First-principles data

With r²SCAN molecular dynamics, we obtain for one impact of a neutral 15 eV He atom on clean W(100) surface (0° off-normal, 0 K slab, initial line of flight 0.77 Å from W in the top layer and 1.23 Å from W at z = 1.5 Å, depth z positive into the slab from the outermost host atom) (remark: one trajectory, not a mean) a projectile depth at 0.5 fs of -3.42 Å, a projectile depth at 2.9 fs of -2.77 Å, a projectile depth at 5.3 fs of -2.12 Å, a projectile depth at 7.8 fs of -1.47 Å, a projectile depth at 11.1 fs of -0.79 Å and a projectile depth at 14.1 fs of -0.67 Å.
Calculations on an added Ir atom in a-SiN:H (H content 20 at.%) (charge state q = 0, lowest-energy site per supercell, averaged over supercells) with r²SCAN+rVV10 on r²SCAN geometries (remark: not checked against measurements; the glass is a bond-switching model) yield a solution energy referenced to bulk Ir of 1.59 eV and a solution energy with a gas-phase Ir atom as reference of -5.98 eV.
With PBE0-D3(BJ)//ωB97X-D3(BJ), we obtain for dissociative electron ionisation of an isolated VF5 molecule giving neutral VF4, F⁺ and 2 outgoing electrons (remark: not checked against measurements; a structure keeps a stray imaginary mode) a thermodynamic energy threshold E_thr at 0 K of 19.95 eV.
With RPBE, we obtain for a Si monovacancy in hafnium disilicide (HfSi2) (space group Cmcm) (remark: the same calculation in r2SCAN missed its lab check on diffusion in compounds) an effective E_f of the defect in stoichiometric material at 300 °C of 0.57 eV.
With r²SCAN with HSE06 band edges, we obtain for a Nb atom occupying a Bi lattice site in Aurivillius-phase SBT (space group Cmc2_1) (at the chemical-potential limit giving the lowest formation energy, Δμ(Nb) = -4.82 eV, Δμ(Bi) = 0 eV (elemental references)) (remark: not checked against measurements) a formation energy (charge +2, Fermi level at VBM) of -3.55 eV and a formation energy with the Fermi level at midgap of 0.21 eV.
Calculations on the reaction O-H* + MoO2Br2 → O-MoO2Br* + HBr at a full inhibitor layer of (dimethylamino)trimethylsilane (bound by SiMe3(NMe2) + H* → SiC3H9* + C2H7N; 2.8 per nm²), less one molecule per cell, on amorphous SiO2 with 4.1 OH per nm² (1.45 nm² cell) with r²SCAN+rVV10 (remark: not checked against measurements; one patch of a glass that a learned potential made; the slab has a lower form) yield a transition-state energy relative to the separated reactants of 0.26 eV, an ETS − EIS, with the adsorbed state as initial state (IS) of 0.80 eV, an ETS(inhibited) − ETS(uninhibited), each at its best site of 0.31 eV, a ΔE, separated reactants → adsorbed products of -0.19 eV and an overall energy change of reaction from isolated reactants to isolated products of 0.21 eV.
Calculations on the initial uptake of (cyclopentadienyl)tris(dimethylamido)hafnium after the inhibitor iodoethane (100 Pa; a full layer wherever it stays) on clean tungsten (110) versus OH-terminated amorphous SiO2 (4.1 OH/nm²) (P_prec = 10 Pa) with transition-state theory on rev-vdW-DF2//r²SCAN+rVV10 (no better than guessing on published processes) (remark: this method missed its lab check on sticking probabilities; first steps on ideal surfaces, not a film's selectivity; one patch of a glass that a learned potential made; the slab has a lower form; this approach missed its lab check on selectivity; uptake on W(110) is rough) yield an orders of magnitude by which uptake on W(110) is faster than on SiO2 at 150 °C of -12.1, an orders of magnitude by which uptake on W(110) is faster than on SiO2 at 250 °C of -11.9 and an orders of magnitude by which uptake on W(110) is faster than on SiO2 at 350 °C of -11.7.
Calculations on randomly placed interstitial N atoms in Mo (space group Im-3m) (3.0 per 100 lattice sites, atoms at rest, averaged over directions) with r²SCAN + Kubo-Greenwood on PBEsol geometries (remark: not checked against measurements) yield an electrical resistivity in the T → 0 limit of 20.1 μΩ-cm and a ratio of residual resistivity ρ0 to defect content of 6.7 μΩ cm per % of sites.
With r²SCAN with half a core hole, we obtain for an O atom (neighbours Ga at 1.84 Å (which has 4 O), Zn at 1.93 Å (4 O), Zn at 2.05 Å (4 O), Zn at 2.27 Å (6 O)) in a-InGaZnO4 (pristine, quenched model 7, 1 eV broadening, energies calibrated against the measured ZnO peak) (remark: such values missed their lab check; a learned potential made the glass) an E_onset (O K-edge, σ = 0.25 Mb) of 532.45 eV, a centroid energy of the O K-edge absorption spectrum between 528 and 548 eV of 539.02 eV, an O K-edge NEXAFS peak position (1st of 2) of 535.2 eV and an O K-edge absorption peak energy (2nd of 2 peaks) of 541.1 eV.
With rev-vdW-DF2//r²SCAN+rVV10, we obtain for bis(ethylcyclopentadienyl)ruthenium adsorbed on a full inhibitor layer of benzotriazole (bound by benzotriazole → C6H5N3*; 1.9 per nm²), less one molecule per cell, on clean Ru(0001) surface (1.57 nm² supercell) (remark: not checked against measurements) a molecular adsorption energy (negative if bound) of -1.06 eV.
Calculations on the bimolecular gas-phase O-transfer step from MoI4 + N2O to MoOI4 + N2 with ωB97M-V//ωB97X-D3(BJ) (remark: spin-contaminated) yield a ratio of the Eckart tunneling-corrected to the uncorrected rate constant at 100 °C (highest TS, singlet pathway) of 16, a ratio of the Eckart tunneling-corrected to the uncorrected rate constant at 200 °C (highest TS, singlet pathway) of 3.8, a ratio of the Eckart tunneling-corrected to the uncorrected rate constant at 300 °C (highest TS, singlet pathway) of 2.3 and a ratio of the Eckart tunneling-corrected to the uncorrected rate constant at 400 °C (highest TS, singlet pathway) of 1.8.
With LAK + Landauer transport, we obtain for H at the Σ5 [001] symmetric tilt grain boundary with (210) boundary plane in fcc Cu (solute in interstitial positions, 7.0 per nm² of boundary area) (remark: the same calculation in r2SCAN missed its lab check on pure metals' clean boundaries) a segregation-induced change in GB specific resistance of 0.163 fΩ m², an area-normalized resistance of 0.309 fΩ m², a mean electron reflectance of 26.3 % and an areal Landauer conductance of 0.8504 ×10¹⁵ S/m².
Calculations on the model's only Si atom bonded to three N and one O in the amorphous SiO2 on the channel's lower face in a stack of HfO2/nitrided SiO2 on Si(001) with PBEsol on HSE06 geometries (remark: atoms' shifts narrowly missed their lab check; one small model of the interface; the frozen core made Si's shifts 12% too large in test molecules; includes this model's interface dipole) yield an initial-state Si 2p binding-energy shift (relative to the mean line inside the Si) of 0.33 eV.
With r²SCAN+rVV10//rev-vdW-DF2, we obtain for SiH4* → SiH3* + H* on Rh(111) already carrying 4.0 × 10¹⁴ Cl adatoms/cm² (surface cell area 1.01 nm²) (remark: not checked against measurements; an adsorbed state may be short-lived; it may split as it lands; the slab's lower magnetic state isn't used) a ΔEr (each adsorbed species calculated separately) of -2.14 eV.
With r²SCAN+rVV10, we obtain for trisilylamine adsorbed on bare MgO(100) (coverage 0.71 per nm², reacted: 2 of its Si on 1 O, its N on 1 Mg, 3 of its H on 1 Mg, rearranged, and in the adsorbate 1 Si-H bond opened and 1 Si-H bond formed) (remark: not checked against measurements; other products may be lower) an energy of reactive adsorption from the gas phase, negative for exothermic adsorption of -1.52 eV.
With LAK on r²SCAN geometries, we obtain for an O atom (neighbours Zn at 2.08 Å (which has 4 O), In at 2.14 Å (5 O), In at 2.15 Å (5 O), In at 2.28 Å (6 O); 2.69 Å from the defect) at an O vacancy (charge 0; the missing O was bonded to 2 In and 2 Zn; nearest metals In at 1.4 Å, Zn at 1.8 Å, Zn at 2.6 Å, In at 2.6 Å and Zn at 3.1 Å) in a-InGaZnO (In:Ga:Zn = 5:1:3) (remark: such values missed their lab check; a learned potential made the glass) a ¹⁷O NMR quadrupolar coupling parameter C_Q of -2.64 MHz and a quadrupolar asymmetry parameter ηQ of 0.81.
Calculations on an In atom (with a share of the trapped electrons; neighbours O at 2.15, 2.17, 2.28 and 2.40 Å; nearest metal In at 2.83 Å; 1.9 Å from the defect) at an O vacancy (charge 0; the missing O was bonded to 3 In; nearest metals In at 1.8 Å, In at 1.9 Å, In at 2.7 Å, Zn at 3.0 Å and Zn at 3.3 Å) in a-InZnO (In:Zn = 1:1) with r2SCAN meta-GGA (remark: such values missed their lab check, which had only other elements; a learned potential made the glass) yield a ¹¹⁵In C_Q of -251 MHz and a quadrupolar asymmetry parameter ηQ of 0.55.
Calculations on an adlayer of atomic Si on Ni/Si-terminated NiSi(010) (axes b < a < c) (1.16 nm² cell) with optB88-vdW//rev-vdW-DF2 (remark: not checked against measurements; lies above a mixture of thinner and denser layers in rev-vdW-DF2) yield a mean formation energy per adsorbate at 10.4 per nm², against SiH4(g) and H2(g) of -0.24 eV.
With ωB97M-V without VV10//ωB97X-D3(BJ), we obtain for gaseous NiH(acac) (name: (acetylacetonato)hydridonickel) (remark: not checked against measurements) a mean electronic polarisability at zero frequency of 14.8 Å^3.
With ωB97M-V//ωB97X-D3(BJ), we obtain for gaseous nPrNH2 (name: propylamine) a N 2p character of the orbital vacated on vertical ionization of 72 %, a C 2p character of the orbital vacated on vertical ionization of 16 %, a N 2s character of the orbital vacated on vertical ionization of 5 %, a H 1s character of the orbital vacated on vertical ionization of 5 % and a r_rms of the orbital vacated on vertical ionisation of 1.5 Å.
Calculations on the oxidation of the Ge–H bond in the Ge cluster model GeH(GeH3)(OH)-H by peracetic acid in aqueous solution (3 additional explicit water molecules, 1 M etchant, single-step oxidation) with LC-ωPBE-D3(BJ)/SMD//B3LYP-D4 (remark: this method missed its lab check; the change with temperature is unreliable; B3LYP-D4 and ωB97M-V disagree, so the saddle may be misplaced; ωB97M-V's barriers for Ge and SiGe are far above those from measured etch rates) yield a base-10 logarithm of the per-bond Eyring rate in s⁻¹ at 80 °C and an etchant concentration of 1 mol L⁻¹ of -9.8.
With scalar-relativistic r²SCAN, we obtain for an isolated pair of neutral O and Cs atoms (lowest electronic state found, spin-unrestricted) a number of excess majority-spin electrons at a distance of 1.8 Å of 1 and a number of excess majority-spin electrons at a distance of 2 Å of 1.
With r2SCAN meta-GGA, we obtain for a Zn atom (bonded to 4 O; 3.95 Å from the defect) at an O vacancy holding one H (charge +1; as H on metal; the missing O was bonded to 1 In, 1 Ga and 1 Zn; nearest metals In at 1.8 Å, Zn at 2.5 Å, Ga at 2.6 Å, In at 3.2 Å and Zn at 3.4 Å) in amorphous In-Ga-Zn oxide (In:Ga:Zn = 1:1:4) (remark: not checked against measurements; a learned potential made the glass; without the cell's charged background, about 0.2 eV higher per unit of positive charge; with the core hole its sign may differ) an initial-state Zn 1s core-level shift (CLS) from the mean Zn binding energy in the defect-free film of -0.38 eV and a Zn 1s BE shift (initial state only, same atom, defective minus pristine) of -0.05 eV.
With HSE06 ΔSCF on r²SCAN geometries, we obtain for a pair made of a P atom occupying a Si lattice site and H at an interstitial site in beta-silicon nitride (charge -2, atom: Si with 4 N at 1.74 to 1.81 Å and 1 P at 2.23 Å, 2.2 Å from the defect) (remark: such values missed their lab check; the frozen core may make Si's shifts 10 to 20% too large) a Si 2p core-level shift relative to the perfect crystal of -1.77 eV.